Relaxed structures from a DFT study of Si on Ir's site at the 1/2⟨110⟩ 60° dislocation in Ir (Fm-3m)

They can include metastable forms and reference structures, such as a clean host or a free molecule. Learned potentials proposed many of the starting structures, and made any amorphous part.

The defect in the dipole's cell (Ir629Si), relaxed in PBEsol with the first 429 atoms held:
630
Lattice="41.2196 0 -0.6772 1.2199 26.5685 0.7014 0 0 8.1259" pbc="T T T"
Ir 29.19 1.041 -0.292
Ir 24.336 1.26 -0.314
Ir 26.027 3.374 -0.24
Ir 27.737 5.492 -0.171
Ir 22.82 5.698 -0.175
Ir 24.94 7.872 -0.109
Ir 20.484 8.04 -0.073
Ir 26.536 10.019 -0.053
Ir 41.806 18.627 -0.056
Ir 16.011 7.983 0.024
Ir 21.998 10.23 -0.01
Ir 28.119 12.183 -0.007
Ir 23.564 12.403 0.025
Ir 29.71 14.351 0.036
Ir 17.475 10.246 0.074
Ir 19.005 12.484 0.07
Ir 25.146 14.57 0.064
Ir 15.953 14.682 0.139
Ir 20.551 14.695 0.09
Ir 31.289 16.51 0.081
Ir 26.728 16.74 0.107
Ir 22.118 16.889 0.12
Ir 37.31 18.581 0.092
Ir 32.864 18.65 0.14
Ir 12.946 10.178 0.213
Ir 14.444 12.432 0.158
Ir 11.351 14.57 0.23
Ir 28.342 18.902 0.157
Ir 23.715 19.074 0.159
Ir 35.217 20.875 0.216
Ir 30.177 21.048 0.21
Ir 25.382 21.24 0.206
Ir 11.497 7.925 0.259
Ir 9.859 12.287 0.304
Ir 40.238 20.882 0.269
Ir 36.831 23.016 0.337
Ir 31.897 23.159 0.285
Ir 27.056 23.379 0.269
Ir 28.732 25.497 0.338
Ir 23.893 25.694 0.313
Ir 8.376 9.992 0.387
Ir 6.76 14.384 0.36
Ir 3.665 16.476 0.445
Ir 33.594 25.281 0.363
Ir 41.779 23.073 0.463
Ir 7.292 1.122 0.678
Ir 8.803 3.365 0.669
Ir 10.305 5.602 0.677
Ir 12.145 1.304 0.775
Ir 17.028 1.386 0.948
Ir 13.699 3.519 0.879
Ir 21.9 1.357 1.022
Ir 18.641 3.585 1.041
Ir 26.766 1.15 1.052
Ir 28.447 3.265 1.122
Ir 23.597 3.489 1.104
Ir 15.245 5.711 1.092
Ir 25.317 5.599 1.183
Ir 20.22 5.746 1.175
Ir 27.206 7.746 1.238
Ir 18.258 8.008 1.315
Ir 22.705 7.995 1.259
Ir 24.265 10.141 1.319
Ir 3.972 20.985 1.343
Ir 19.733 10.259 1.379
Ir 25.842 12.299 1.363
Ir 21.284 12.469 1.398
Ir 27.432 14.466 1.405
Ir 22.851 14.649 1.43
Ir 39.549 18.618 1.397
Ir 5.482 23.209 1.39
Ir 6.988 25.452 1.382
Ir 13.752 7.978 1.495
Ir 15.216 10.219 1.49
Ir 16.726 12.467 1.462
Ir 13.652 14.636 1.533
Ir 18.251 14.704 1.465
Ir 29.015 16.632 1.451
Ir 24.428 16.827 1.468
Ir 15.171 16.891 1.512
Ir 19.802 16.921 1.481
Ir 35.088 18.574 1.476
Ir 30.62 18.785 1.506
Ir 12.038 19.034 1.535
Ir 26.037 19 1.513
Ir 16.707 19.131 1.51
Ir 21.382 19.122 1.511
Ir 8.789 21.141 1.481
Ir 13.537 21.285 1.504
Ir 18.272 21.353 1.531
Ir 10.291 23.387 1.456
Ir 15.081 23.522 1.514
Ir 11.82 25.629 1.454
Ir 12.154 12.372 1.579
Ir 9.054 14.484 1.645
Ir 10.546 16.768 1.584
Ir 7.398 18.868 1.626
Ir 32.638 20.94 1.566
Ir 37.769 20.859 1.583
Ir 27.77 21.151 1.564
Ir 23.007 21.306 1.554
Ir 29.471 23.274 1.63
Ir 24.653 23.467 1.613
Ir 19.867 23.557 1.579
Ir 16.652 25.742 1.564
Ir 21.483 25.749 1.647
Ir 9.222 7.81 1.74
Ir 10.664 10.097 1.656
Ir 7.565 12.187 1.735
Ir 5.95 16.577 1.71
Ir 39.316 23.04 1.737
Ir 34.341 23.053 1.656
Ir 31.159 25.386 1.703
Ir 26.309 25.604 1.682
Ir 2.84 18.652 1.851
Ir 9.719 1.218 2.072
Ir 11.224 3.461 2.081
Ir 14.583 1.353 2.225
Ir 19.468 1.397 2.347
Ir 16.165 3.555 2.34
Ir 12.782 5.647 2.277
Ir 29.19 1.041 2.416
Ir 24.336 1.26 2.395
Ir 21.138 3.581 2.435
Ir 1.477 20.935 2.418
Ir 26.027 3.374 2.469
Ir 27.737 5.492 2.538
Ir 17.706 5.741 2.507
Ir 22.82 5.698 2.534
Ir 24.94 7.872 2.6
Ir 20.484 8.04 2.636
Ir 16.011 7.983 2.732
Ir 26.536 10.019 2.656
Ir 21.998 10.23 2.698
Ir 28.119 12.183 2.702
Ir 23.564 12.403 2.733
Ir 29.71 14.351 2.745
Ir 41.806 18.627 2.653
Ir 3.046 23.114 2.665
Ir 17.475 10.246 2.783
Ir 19.005 12.484 2.778
Ir 25.146 14.57 2.772
Ir 15.953 14.682 2.848
Ir 20.551 14.695 2.799
Ir 31.289 16.51 2.79
Ir 26.728 16.74 2.816
Ir 17.486 16.921 2.847
Ir 22.118 16.889 2.828
Ir 37.31 18.581 2.8
Ir 32.864 18.65 2.849
Ir 6.395 21.055 2.807
Ir 11.166 21.22 2.848
Ir 7.888 23.301 2.78
Ir 12.688 23.464 2.837
Ir 9.407 25.544 2.772
Ir 12.946 10.178 2.922
Ir 14.444 12.432 2.867
Ir 11.351 14.57 2.938
Ir 12.857 16.839 2.896
Ir 28.342 18.902 2.866
Ir 9.711 18.96 2.923
Ir 14.371 19.093 2.871
Ir 19.045 19.142 2.863
Ir 23.715 19.074 2.867
Ir 35.217 20.875 2.925
Ir 30.177 21.048 2.919
Ir 25.382 21.24 2.915
Ir 15.905 21.333 2.87
Ir 20.639 21.343 2.898
Ir 17.475 23.554 2.904
Ir 14.233 25.7 2.857
Ir 11.497 7.925 2.968
Ir 9.859 12.287 3.013
Ir 8.244 16.68 2.993
Ir 40.238 20.882 2.977
Ir 36.831 23.016 3.045
Ir 31.897 23.159 2.993
Ir 27.056 23.379 2.977
Ir 22.258 23.529 2.953
Ir 28.732 25.497 3.046
Ir 23.893 25.694 3.022
Ir 19.07 25.762 2.969
Ir 8.376 9.992 3.096
Ir 6.76 14.384 3.069
Ir 5.106 18.754 3.079
Ir 33.594 25.281 3.072
Ir 3.665 16.476 3.154
Ir 41.779 23.073 3.171
Ir 7.292 1.122 3.386
Ir 8.803 3.365 3.377
Ir 10.305 5.602 3.386
Ir 12.145 1.304 3.484
Ir 13.699 3.519 3.587
Ir 17.028 1.386 3.657
Ir 21.9 1.357 3.731
Ir 18.641 3.585 3.749
Ir 26.766 1.15 3.761
Ir 28.447 3.265 3.831
Ir 23.597 3.489 3.813
Ir 15.245 5.711 3.801
Ir 25.317 5.599 3.892
Ir 20.22 5.746 3.883
Ir 27.206 7.746 3.947
Ir 18.258 8.008 4.023
Ir 22.705 7.995 3.968
Ir 24.265 10.141 4.028
Ir 19.733 10.259 4.088
Ir 25.842 12.299 4.071
Ir 21.284 12.469 4.106
Ir 27.432 14.466 4.114
Ir 22.851 14.649 4.139
Ir 39.549 18.618 4.106
Ir 3.972 20.985 4.051
Ir 5.482 23.209 4.098
Ir 6.988 25.452 4.091
Ir 13.752 7.978 4.203
Ir 15.216 10.219 4.199
Ir 16.726 12.467 4.17
Ir 13.652 14.636 4.241
Ir 18.251 14.704 4.174
Ir 29.015 16.632 4.16
Ir 24.428 16.827 4.177
Ir 15.171 16.891 4.221
Ir 19.802 16.921 4.19
Ir 35.088 18.574 4.184
Ir 30.62 18.785 4.215
Ir 12.038 19.034 4.244
Ir 26.037 19 4.222
Ir 16.707 19.132 4.218
Ir 21.382 19.122 4.219
Ir 8.789 21.141 4.19
Ir 13.537 21.285 4.213
Ir 18.272 21.353 4.239
Ir 10.291 23.387 4.164
Ir 15.081 23.522 4.222
Ir 11.82 25.629 4.163
Ir 12.154 12.372 4.288
Ir 10.546 16.768 4.292
Ir 7.398 18.868 4.335
Ir 32.638 20.94 4.275
Ir 37.769 20.859 4.292
Ir 27.77 21.151 4.273
Ir 23.007 21.306 4.263
Ir 29.471 23.274 4.339
Ir 24.653 23.467 4.322
Ir 19.867 23.557 4.287
Ir 16.652 25.742 4.273
Ir 9.222 7.81 4.449
Ir 10.664 10.097 4.365
Ir 7.565 12.187 4.444
Ir 9.054 14.484 4.353
Ir 5.95 16.577 4.419
Ir 39.316 23.04 4.446
Ir 34.341 23.053 4.365
Ir 31.159 25.386 4.411
Ir 26.309 25.604 4.39
Ir 21.483 25.749 4.355
Ir 2.84 18.652 4.56
Ir 9.719 1.218 4.78
Ir 11.224 3.461 4.79
Ir 14.583 1.353 4.933
Ir 16.165 3.555 5.048
Ir 12.782 5.647 4.985
Ir 29.19 1.041 5.125
Ir 24.336 1.26 5.103
Ir 19.468 1.397 5.056
Ir 21.138 3.581 5.144
Ir 1.477 20.935 5.127
Ir 26.027 3.374 5.178
Ir 27.737 5.492 5.246
Ir 17.706 5.741 5.216
Ir 22.82 5.698 5.243
Ir 24.94 7.872 5.308
Ir 20.484 8.04 5.344
Ir 16.011 7.983 5.441
Ir 26.536 10.019 5.365
Ir 21.998 10.23 5.407
Ir 28.119 12.183 5.411
Ir 23.564 12.403 5.442
Ir 41.806 18.627 5.361
Ir 3.046 23.114 5.374
Ir 17.475 10.246 5.492
Ir 19.005 12.484 5.487
Ir 29.71 14.351 5.454
Ir 25.146 14.57 5.481
Ir 20.551 14.695 5.508
Ir 31.289 16.51 5.499
Ir 26.728 16.74 5.525
Ir 22.118 16.889 5.537
Ir 37.31 18.581 5.509
Ir 6.395 21.055 5.516
Ir 7.888 23.301 5.489
Ir 12.688 23.464 5.546
Ir 9.407 25.544 5.481
Ir 12.946 10.178 5.63
Ir 14.444 12.432 5.576
Ir 11.351 14.57 5.647
Ir 15.953 14.682 5.556
Ir 12.857 16.839 5.605
Ir 17.486 16.921 5.556
Ir 32.864 18.65 5.557
Ir 28.342 18.902 5.574
Ir 9.711 18.96 5.631
Ir 14.371 19.093 5.58
Ir 19.045 19.142 5.572
Ir 23.715 19.074 5.576
Ir 35.217 20.875 5.634
Ir 30.177 21.048 5.628
Ir 11.166 21.22 5.557
Ir 25.382 21.24 5.623
Ir 15.905 21.333 5.579
Ir 20.639 21.343 5.607
Ir 17.475 23.554 5.613
Ir 14.233 25.7 5.565
Ir 11.497 7.925 5.676
Ir 9.859 12.287 5.722
Ir 8.244 16.68 5.702
Ir 40.238 20.882 5.686
Ir 31.897 23.159 5.702
Ir 27.056 23.379 5.686
Ir 22.258 23.529 5.662
Ir 23.893 25.694 5.73
Ir 19.07 25.762 5.678
Ir 8.376 9.992 5.804
Ir 6.76 14.384 5.778
Ir 5.106 18.754 5.788
Ir 36.831 23.016 5.754
Ir 33.594 25.281 5.78
Ir 28.732 25.497 5.755
Ir 3.665 16.476 5.862
Ir 41.779 23.073 5.88
Ir 7.292 1.122 6.095
Ir 8.803 3.365 6.086
Ir 10.305 5.602 6.094
Ir 12.145 1.304 6.192
Ir 13.699 3.519 6.296
Ir 17.028 1.386 6.366
Ir 21.9 1.357 6.439
Ir 26.766 1.15 6.47
Ir 28.447 3.265 6.539
Ir 23.597 3.489 6.521
Ir 18.641 3.585 6.458
Ir 15.245 5.711 6.509
Ir 25.317 5.599 6.6
Ir 20.22 5.746 6.592
Ir 27.206 7.746 6.655
Ir 18.258 8.008 6.732
Ir 22.705 7.995 6.677
Ir 24.265 10.141 6.737
Ir 19.733 10.259 6.796
Ir 25.842 12.299 6.78
Ir 21.284 12.469 6.815
Ir 27.432 14.466 6.823
Ir 22.851 14.649 6.848
Ir 39.549 18.618 6.814
Ir 3.972 20.985 6.76
Ir 5.482 23.209 6.807
Ir 6.988 25.452 6.799
Ir 13.752 7.978 6.912
Ir 15.216 10.219 6.908
Ir 16.726 12.467 6.879
Ir 18.251 14.704 6.882
Ir 29.015 16.632 6.869
Ir 24.428 16.827 6.886
Ir 15.171 16.891 6.929
Ir 19.802 16.921 6.899
Ir 35.088 18.574 6.893
Ir 30.62 18.785 6.923
Ir 26.037 19 6.931
Ir 16.707 19.132 6.927
Ir 21.382 19.122 6.928
Ir 8.789 21.141 6.899
Ir 13.537 21.285 6.922
Ir 18.272 21.353 6.948
Ir 10.291 23.387 6.873
Ir 15.081 23.522 6.931
Ir 11.82 25.629 6.871
Ir 12.154 12.372 6.997
Ir 13.652 14.636 6.95
Ir 10.546 16.768 7.001
Ir 7.398 18.868 7.043
Ir 12.038 19.034 6.952
Ir 32.638 20.94 6.983
Ir 37.769 20.859 7.001
Ir 27.77 21.151 6.981
Ir 23.007 21.306 6.971
Ir 29.471 23.274 7.048
Ir 24.653 23.467 7.03
Ir 19.867 23.557 6.996
Ir 16.652 25.742 6.982
Ir 10.664 10.097 7.074
Ir 9.054 14.484 7.062
Ir 5.95 16.577 7.128
Ir 34.341 23.053 7.074
Ir 31.159 25.386 7.12
Ir 26.309 25.604 7.099
Ir 21.483 25.749 7.064
Ir 9.222 7.81 7.158
Ir 7.565 12.187 7.153
Ir 39.316 23.04 7.155
Ir 2.84 18.652 7.269
Ir 9.719 1.218 7.489
Ir 11.224 3.461 7.498
Ir 14.583 1.353 7.642
Ir 12.782 5.647 7.694
Ir 19.468 1.397 7.765
Ir 16.165 3.555 7.757
Ir 1.477 20.935 7.836
Ir 21.138 3.581 7.852
Ir 17.706 5.741 7.925
Ir 3.046 23.114 8.083
Ir 6.395 21.055 8.225
Ir 7.888 23.301 8.198
Ir 9.407 25.544 8.19
Ir 12.857 16.839 8.313
Ir 17.486 16.921 8.265
Ir 9.711 18.96 8.34
Ir 14.371 19.093 8.289
Ir 19.045 19.142 8.28
Ir 11.166 21.22 8.266
Ir 15.905 21.333 8.287
Ir 20.639 21.343 8.316
Ir 12.688 23.464 8.254
Ir 17.475 23.554 8.321
Ir 14.233 25.7 8.274
Ir 8.244 16.68 8.411
Ir 22.258 23.529 8.371
Ir 19.07 25.762 8.387
Ir 5.106 18.754 8.497
Ir 34.026 0.879 -0.261
Ir 38.848 0.856 -0.192
Ir 35.639 3.053 -0.195
Ir 30.854 3.169 -0.224
Ir 32.513 5.323 -0.163
Ir 40.426 3.069 -0.132
Ir 37.256 5.264 -0.142
Ir 34.149 7.498 -0.118
Si 38.82 7.456 -0.116
Ir 29.502 7.64 -0.12
Ir 35.739 9.691 -0.084
Ir 40.36 9.693 -0.11
Ir 31.115 9.809 -0.072
Ir 37.293 11.901 -0.063
Ir 38.824 14.129 -0.053
Ir 40.341 16.378 -0.073
Ir 32.693 11.983 -0.032
Ir 34.266 14.156 0.004
Ir 35.823 16.353 0.028
Ir 5.27 12.091 0.448
Ir 38.461 25.214 0.425
Ir 2.272 7.551 0.544
Ir 6.921 7.705 0.469
Ir 3.771 9.81 0.504
Ir 2.168 14.204 0.518
Ir 2.462 0.951 0.603
Ir 3.996 3.191 0.607
Ir 0.756 5.305 0.563
Ir 5.504 5.436 0.586
Ir 0.673 11.956 0.553
Ir 36.432 0.845 1.12
Ir 31.608 0.942 1.074
Ir 33.25 3.097 1.144
Ir 38.036 3.05 1.185
Ir 34.882 5.276 1.198
Ir 39.607 5.278 1.212
Ir 30.13 5.397 1.186
Ir 36.5 7.47 1.226
Ir 41.144 7.497 1.223
Ir 31.817 7.557 1.234
Ir 33.423 9.735 1.276
Ir 38.053 9.677 1.253
Ir 28.819 9.904 1.289
Ir 34.994 11.922 1.309
Ir 39.589 11.912 1.265
Ir 30.401 12.073 1.335
Ir 36.545 14.125 1.335
Ir 41.103 14.161 1.257
Ir 38.083 16.354 1.339
Ir 2.13 25.278 1.271
Ir 31.987 14.239 1.376
Ir 33.558 16.403 1.414
Ir 36.025 25.219 1.743
Ir 6.079 9.894 1.807
Ir 4.465 14.288 1.794
Ir 40.906 25.241 1.844
Ir 0.049 0.885 1.903
Ir 1.598 3.121 1.933
Ir 3.127 5.364 1.928
Ir 4.604 7.618 1.87
Ir 1.46 9.745 1.894
Ir 2.973 12.011 1.861
Ir 1.386 16.41 1.887
Ir 4.875 1.032 1.997
Ir 6.398 3.275 1.99
Ir 7.891 5.522 1.958
Ir 34.02 0.874 2.447
Ir 38.846 0.854 2.516
Ir 35.645 3.059 2.513
Ir 30.854 3.169 2.485
Ir 32.509 5.321 2.544
Ir 40.43 3.066 2.576
Ir 37.252 5.262 2.565
Ir 34.146 7.5 2.59
Ir 38.821 7.469 2.561
Ir 29.505 7.64 2.591
Ir 35.738 9.691 2.627
Ir 40.362 9.695 2.597
Ir 31.114 9.81 2.636
Ir 37.291 11.906 2.648
Ir 40.341 16.378 2.635
Ir 32.693 11.983 2.676
Ir 38.826 14.133 2.656
Ir 34.266 14.157 2.713
Ir 35.824 16.35 2.74
Ir 4.558 25.357 2.693
Ir 38.462 25.213 3.134
Ir 6.919 7.704 3.179
Ir 3.773 9.813 3.211
Ir 5.27 12.091 3.156
Ir 2.172 14.211 3.226
Ir 2.463 0.949 3.312
Ir 3.996 3.191 3.315
Ir 0.755 5.305 3.274
Ir 5.506 5.436 3.295
Ir 2.275 7.549 3.251
Ir 0.669 11.949 3.26
Ir 36.432 0.848 3.828
Ir 31.609 0.943 3.783
Ir 33.253 3.098 3.852
Ir 38.037 3.054 3.895
Ir 34.884 5.278 3.908
Ir 39.616 5.269 3.935
Ir 30.13 5.397 3.894
Ir 36.489 7.473 3.947
Ir 41.153 7.493 3.944
Ir 31.833 7.557 3.943
Ir 33.421 9.74 3.985
Ir 38.049 9.677 3.969
Ir 28.819 9.905 3.998
Ir 34.989 11.922 4.019
Ir 39.589 11.909 3.975
Ir 30.401 12.074 4.043
Ir 36.549 14.109 4.043
Ir 41.104 14.158 3.964
Ir 38.084 16.354 4.047
Ir 2.13 25.28 3.981
Ir 31.986 14.239 4.084
Ir 33.557 16.404 4.123
Ir 6.079 9.894 4.516
Ir 4.466 14.287 4.503
Ir 36.026 25.219 4.452
Ir 0.041 0.9 4.611
Ir 1.605 3.121 4.642
Ir 3.131 5.359 4.637
Ir 4.588 7.618 4.58
Ir 1.457 9.742 4.604
Ir 2.97 12.01 4.569
Ir 1.386 16.41 4.596
Ir 40.908 25.241 4.552
Ir 4.875 1.032 4.705
Ir 6.399 3.274 4.699
Ir 7.892 5.521 4.667
Ir 34.02 0.874 5.155
Ir 38.846 0.853 5.226
Ir 35.645 3.06 5.226
Ir 30.854 3.169 5.194
Ir 40.431 3.065 5.284
Ir 32.508 5.32 5.254
Ir 37.251 5.261 5.277
Ir 34.146 7.499 5.3
Ir 38.822 7.469 5.334
Ir 29.505 7.64 5.296
Ir 35.74 9.69 5.33
Ir 40.361 9.694 5.31
Ir 31.114 9.81 5.345
Ir 40.341 16.378 5.344
Ir 37.292 11.903 5.356
Ir 32.693 11.982 5.386
Ir 38.825 14.133 5.365
Ir 34.266 14.157 5.421
Ir 35.824 16.351 5.444
Ir 4.559 25.357 5.402
Ir 38.462 25.213 5.843
Ir 6.919 7.704 5.883
Ir 3.773 9.813 5.921
Ir 5.27 12.091 5.865
Ir 2.172 14.211 5.934
Ir 2.463 0.949 6.021
Ir 3.996 3.191 6.025
Ir 0.756 5.305 5.977
Ir 5.506 5.435 6.003
Ir 2.276 7.549 5.961
Ir 0.669 11.949 5.973
Ir 36.432 0.845 6.535
Ir 31.608 0.942 6.492
Ir 38.036 3.05 6.605
Ir 33.249 3.097 6.559
Ir 34.881 5.276 6.619
Ir 30.13 5.397 6.603
Ir 39.612 5.269 6.651
Ir 36.497 7.469 6.667
Ir 41.144 7.496 6.665
Ir 31.817 7.558 6.653
Ir 33.424 9.735 6.693
Ir 38.056 9.665 6.693
Ir 28.819 9.904 6.707
Ir 34.994 11.922 6.727
Ir 39.589 11.911 6.686
Ir 41.103 14.161 6.671
Ir 2.128 25.28 6.686
Ir 30.401 12.073 6.752
Ir 36.545 14.125 6.753
Ir 31.987 14.239 6.793
Ir 33.558 16.403 6.831
Ir 38.083 16.354 6.756
Ir 6.079 9.894 7.224
Ir 4.466 14.287 7.212
Ir 36.026 25.218 7.161
Ir 0.049 0.885 7.321
Ir 3.127 5.364 7.345
Ir 4.604 7.619 7.289
Ir 1.46 9.745 7.315
Ir 2.973 12.011 7.276
Ir 1.386 16.41 7.305
Ir 40.906 25.241 7.261
Ir 4.874 1.032 7.414
Ir 1.599 3.121 7.35
Ir 6.398 3.274 7.407
Ir 7.891 5.522 7.376
Ir 4.558 25.356 8.11
